{"formula": "vitreous SiO2", "case": "reaction Si-O + H2 → Si-H + H-O of one molecule with one Si-O bond, for one representative 1.63 Å Si–O bond, attacked Si coordinated by 4 O, leaving O by 2 Si, Si–O–Si angle 142°", "xc": "rev-vdW-DF2 on r2SCAN+rVV10 geometries", "remark": "barely checked against measurements; a learned potential made the glass; probably about 0.2 eV too low, to judge by coupled cluster on molecules", "transition-state energy relative to the gas-phase molecule and pristine glass [eV]": 2.63, "transition-state energy above the molecule's lowest state beside the bond [eV]": 2.76}
{"formula": "a-HfO2 with a surface OH coverage of 6.7 per nm²", "case": "reaction O-H* + Hf(NMe2)4 → O-Hf(NMe2)3* + HNMe2 (Hf(NMe2)4 = tetrakis(dimethylamido)hafnium) at a full inhibitor layer of bis(dimethylamino)dimethylsilane (bound by SiMe2(NMe2)2 + H* → SiC4H12N* + C2H7N; 1.7 per nm²), less one molecule per cell,, in-plane cell area 1.19 nm²", "xc": "optB88-vdW//r2SCAN+rVV10", "remark": "not checked against measurements; one patch of a glass that a learned potential made; other bonds change too", "E_TS relative to the separated reactants [eV]": -1.77, "TS energy on the inhibited surface relative to that on the uninhibited surface, each at its best site [eV]": 0.25, "reaction energy before product desorption, relative to the separated reactants [eV]": -2.17, "overall reaction energy, separated reactants to separated products [eV]": -2.05}
{"formula": "hydroxylated monoclinic ZrO2(-111), with 4.5 bridging OH per nm²", "case": "reaction O-H* + MoCp2H2 → O-MoH2(C5H5)* + CpH (MoCp2H2 = bis(cyclopentadienyl)dihydridomolybdenum), 1.33 nm² cell", "xc": "optB88-vdW//r2SCAN+rVV10", "remark": "r2SCAN+rVV10 missed its lab check on barriers", "E_TS relative to the separated reactants [eV]": 0.45}
{"formula": "amorphous Si3N4 with 4.3 NH2 and 4.3 NH per nm²", "case": "reaction [C2F3O2]* + MoO2Cl2 → Cl* + [C2F3O2]MoO2Cl at a full inhibitor layer of CF3COOH (bound by CF3COOH + NH2* → C2O2F3* + NH3; 3.4 per nm²), less one molecule per cell,, 1.16 nm² cell", "xc": "rev-vdW-DF2//r2SCAN+rVV10", "remark": "not checked against measurements; its edge-sharing tetrahedra may be unusually reactive; one patch of a glass that a learned potential made; the slab has a lower form", "E_TS relative to the separated reactants [eV]": 1.15, "surface reaction barrier starting from the adsorbed state [eV]": 1.92, "reaction energy before product desorption, relative to the separated reactants [eV]": 0.24, "overall reaction energy, separated reactants to separated products [eV]": 0.59}
{"formula": "clean copper (111) surface", "case": "reaction [C4H9S]* + AlCl3 → Cl* + [C4H9S]AlCl2 at a full inhibitor layer of butanethiol (bound by BuSH → C4H9S* + ½ H2; 6.1 per nm²), in-plane cell area 1.48 nm²", "xc": "optB88-vdW//r2SCAN+rVV10", "remark": "not checked against measurements", "E_TS relative to the separated reactants [eV]": 1.65, "surface reaction barrier starting from the adsorbed state [eV]": 2.17, "reaction energy before product desorption, relative to the separated reactants [eV]": 1.57, "overall reaction energy, separated reactants to separated products [eV]": 1.11}
{"formula": "clean ruthenium (0001) surface", "case": "reaction Ru(EtCp)2 → C14H17Ru* + H* (by C-H scission; Ru(EtCp)2 = bis(ethylcyclopentadienyl)ruthenium) at a full inhibitor layer of pyridine (bound by pyridine → pyridine*; 2.5 per nm²), in-plane cell area 1.57 nm²", "xc": "r2SCAN+rVV10", "remark": "not checked against measurements; other bonds change too; the inhibitors move aside, over an unknown barrier", "E_TS relative to the separated reactants [eV]": 0.16, "surface reaction barrier starting from the adsorbed state [eV]": 1.08, "TS energy on the inhibited surface relative to that on the uninhibited surface, each at its best site [eV]": 2.45, "reaction energy before product desorption, relative to the separated reactants [eV]": -0.64}
{"formula": "a-TiO2 with a surface OH coverage of 4.1 per nm²", "case": "reaction [C5H6N]* + Ru(tmm)(CO)3 → [C5H6N]Ru(tmm)(CO)2* + CO (Ru(tmm)(CO)3 = tricarbonyl(trimethylenemethane)ruthenium) at a full inhibitor layer of pyridine (bound by pyridine + H* → C5H6N*; 1.4 per nm²), less one molecule per cell,, in-plane cell area 1.46 nm²", "xc": "optB88-vdW//r2SCAN+rVV10", "remark": "not checked against measurements; an unconfirmed saddle; one patch of a glass that a learned potential made", "E_TS relative to the separated reactants [eV]": 1.21, "surface reaction barrier starting from the adsorbed state [eV]": 2.02}
{"formula": "Cu2O(100) with 5.6×10¹⁴ cm⁻² bridging OH (copper native oxide model)", "case": "reaction O-H* + Ru(tmm)(CO)3 → O-Ru(CO)3(tmm·H)* (Ru(tmm)(CO)3 = tricarbonyl(trimethylenemethane)ruthenium) at a full inhibitor layer of 3-hexyne (bound by hexyne + H* → C6H11*; 2.8 per nm²), less one molecule per cell,, in-plane cell area 1.43 nm²", "xc": "rev-vdW-DF2//r2SCAN+rVV10", "remark": "not checked against measurements", "E_TS relative to the separated reactants [eV]": 0.99, "surface reaction barrier starting from the adsorbed state [eV]": 1.66, "TS energy on the inhibited surface relative to that on the uninhibited surface, each at its best site [eV]": 0.60, "reaction energy before product desorption, relative to the separated reactants [eV]": 0.36}
{"formula": "amorphous SiOCN with 11 at.% H (Si40O40N18C10H14 model)", "case": "reaction Si-N + HF → Si-F + H-N of one molecule with one Si-N bond, one site selected as typical, initial bond length 1.72 Å, attacked Si linked to 2 O and 2 N, leaving-group N to 3 Si at 118° and 118° to the bond being broken", "xc": "PBE0-D3(BJ) on r2SCAN+rVV10 geometries", "remark": "barely checked against measurements; the glass is a bond-switching model; other bonds change too; probably about 0.2 eV too low, to judge by coupled cluster on molecules; the highest of 2 saddles; the attacked bond doesn't fully break", "transition-state energy relative to the gas-phase molecule and pristine glass [eV]": 1.50, "transition-state energy above the molecule's lowest state beside the bond [eV]": 1.65}
{"formula": "amorphous Al2O3 with 7.2 OH per nm²", "case": "reaction O-H* + MoCl5 → O-MoCl4* + HCl at a full inhibitor layer of hexanethiol (bound by HexSH + OH* → C6H13S* + H2O; 4.5 per nm²), less one molecule per cell,, 1.11 nm² cell", "xc": "optB88-vdW//r2SCAN+rVV10", "remark": "not checked against measurements; one patch of a glass that a learned potential made; the slab has a lower form", "E_TS relative to the separated reactants [eV]": 0.52, "surface reaction barrier starting from the adsorbed state [eV]": 1.57, "TS energy on the inhibited surface relative to that on the uninhibited surface, each at its best site [eV]": 1.75, "reaction energy before product desorption, relative to the separated reactants [eV]": -0.48, "overall reaction energy, separated reactants to separated products [eV]": -0.11}
{"formula": "AlN(0001) with 3/4 ML NH2 and 1/4 ML NH3 on the top-layer Al atoms", "case": "reaction N-H* + MoO2(acac)2 → N-MoO2(acac)* + Hacac (MoO2(acac)2 = bis(acetylacetonato)dioxomolybdenum), in-plane cell area 1.00 nm²", "xc": "rev-vdW-DF2//r2SCAN+rVV10", "remark": "r2SCAN+rVV10 missed its lab check on barriers; a higher saddle may lie on the way; an unconfirmed saddle; the polar slab has an unscreened field", "E_TS relative to the separated reactants [eV]": 1.04}
{"formula": "hydrogenated amorphous silicon carbide (SiC:H) with 42% H (modelled as Si40C44H60)", "case": "reaction Si-Si + HF → Si-F + H-Si of one molecule with one Si-Si bond, lowest found in a search over such bonds", "xc": "r2SCAN on r2SCAN+rVV10 geometries", "remark": "barely checked against measurements; the glass is a bond-switching model; probably about 0.2 eV too low, to judge by coupled cluster on molecules", "transition-state energy relative to the gas-phase molecule and pristine glass [eV]": 0.82}
{"formula": "clean tungsten (110) surface", "case": "reaction HfCl4 → HfCl3* + Cl* at a full inhibitor layer of 3-hexyne (bound by hexyne → C6H9* + ½ H2; 3.4 per nm²), less one molecule per cell,, in-plane cell area 1.48 nm²", "xc": "rev-vdW-DF2//r2SCAN+rVV10", "remark": "not checked against measurements; from a constrained structure, not a true saddle; the top may be a constrained point on the way into the layer", "E_TS relative to the separated reactants [eV]": -0.31, "TS energy on the inhibited surface relative to that on the uninhibited surface, each at its best site [eV]": 2.31}
{"formula": "amorphous SiCN:H with a hydrogen content of 21 at.% (simulation cell Si46N32C26H28)", "case": "reaction Si-C + HF → Si-F + H-C of one molecule with one Si-C bond, at a typical Si–C linkage of 1.91 Å, target Si bonded to 2 N and 2 C, leaving C to 1 H and 3 Si, with Si–C–X angles of 97°, 112° and 127°", "xc": "rev-vdW-DF2 on r2SCAN+rVV10 geometries", "remark": "barely checked against measurements; the glass is a bond-switching model; this glass's gap and easiest reactions may be those of defects; probably about 0.2 eV too low, to judge by coupled cluster on molecules", "transition-state energy relative to the gas-phase molecule and pristine glass [eV]": 1.41, "transition-state energy above the molecule's lowest state beside the bond [eV]": 1.96}
{"formula": "amorphous Ta2O5 with 4.7 OH per nm²", "case": "reaction O-H* + HfCl4 → O-HfCl3* + HCl at a full inhibitor layer of acetylacetone (enol) (bound by Hacac + OH* → C5H7O2* + H2O; 3.1 per nm²), 1.27 nm² cell", "xc": "ωB97M-V//r2SCAN+rVV10", "remark": "not checked against measurements; one patch of a glass that a learned potential made; the slab has a lower form", "E_TS relative to the separated reactants [eV]": -1.14, "surface reaction barrier starting from the adsorbed state [eV]": 0.87, "TS energy on the inhibited surface relative to that on the uninhibited surface, each at its best site [eV]": 0.23, "reaction energy before product desorption, relative to the separated reactants [eV]": -1.94, "overall reaction energy, separated reactants to separated products [eV]": -1.59}
{"formula": "clean molybdenum (110) surface", "case": "reaction [C5H7O2]* + Mo(CO)6 → [C5H7O2]Mo(CO)5* + CO at a full inhibitor layer of acetylacetone (enol) (bound by Hacac → C5H7O2* + ½ H2; 3.3 per nm²), in-plane cell area 1.54 nm²", "xc": "optB88-vdW//r2SCAN+rVV10", "remark": "not checked against measurements; an unconfirmed saddle", "E_TS relative to the separated reactants [eV]": 1.58, "surface reaction barrier starting from the adsorbed state [eV]": 2.15}